Simulation summary

Crystal, Case, Method, Remark, Equilibrium charge state for EF = E_VBM of a-InGa₃Zn₂O₈ [e], Charge state of lowest formation energy at the conduction band minimum of amorphous InGa₃Zn₂O₈ [e]
near-interface N_O plus H in an a-Al₂O₃/a-InGa₃Zn₂O₈ stack, "depth in a-InGa₃Zn₂O₈ = 2.5 Å, relative to interface 1", TASK, one site in one model; shallow levels aren't counted; the passivant doesn't stay bonded at the defect; includes a wider rearrangement of the stack; a more oxidized form may be more stable, 6, 0.00